{"compound": "SrMnF4", "space_group": "I4/mcm, No. 140", "system": "on the lattice of CaMnF4", "method": "r2SCAN+rVV10", "magnetic moment per atom [Bohr magnetons per atom]": 0.83}